First-principles data

CaCu$_{12}$Se$_{24}$Si$_{6}$Sr$_{5}$ (space group C2) / r2SCANh / ΔH$_{f}$: -0.9 eV/atom
Al$_{5}$Re$_{3}$Sm$_{4}$(11$\bar{1}$) (space group P2$_{1}$/m) / r²SCAN / γ$_{surf}$: 1.5 J m-2
In$_{2}$Ni$_{3}$Si$_{2}$ (space group P2$_{1}$/m) / r²SCAN / shear modulus: 34 GPa / elastic modulus (E): 90 GPa
Ac$_{6}$I$_{10}$Pt (space group P$\bar{1}$) / r2SCAN+rVV10 / theoretical density: 6.03 g/cc / E$_{compound}$ − E$_{competing}$ phases: 35 meV/atom / cohesive energy E$_{c}$: 4.13 eV/atom
As$_{36}$Co$_{10}$Fe$_{2}$K$_{3}$ (space group P1) / r²SCAN / atomic volume: 17 Å3/atom
Cu2ZrSe3 (space group C2/m) / HSE06 / calculated bandgap energy: 1.1 eV
La$_{2}$Th(01$\bar{1}$1) (space group P$\bar{3}$m1) / r2SCAN+rVV10 / γ$_{surf}$: 1.0 J m-2
MgTa2O6 (space group P42/mnm) / HSE06 / net magnetization: 0.0 μB per atom
F$_{2}$LiNa (space group P4/mmm) / r²SCAN / ΔH$_{f}$: -3.0 eV/atom
M'-lutetium tantalate / r²SCAN / ΔH$_{f}$: -3.5 eV/atom
AsHf$_{7}$O$_{16}$ (space group P1) / r²SCAN / bulk modulus B: 206 GPa
TaW2ReS8 (space group Cm, monoclinic) / HSE06 / calculated minimum direct band gap: 2.08 eV